Calculated properties

PtRu (P4/mmm)
functional: r2SCAN meta-GGA
remark: without LO-TO splitting
ω_max(Γ): 205 cm^-1

C2As2F12N2Te4 (P21/c), under 2 GPa
functional: r²SCAN+D3(BJ)
remark: without LO-TO splitting
ω_max(Γ): 2388 cm^-1

TiSiO4 (Cmmm), on the lattice of GeSiO4
functional: GGA-PBEsol
remark: without LO-TO splitting
ω_max(Γ): 921 cm^-1

NbPt2Ni (I4/mmm)
functional: PET-OMat-S (machine-learned potential)
remark: without LO-TO splitting
ω_max(Γ): 195 cm^-1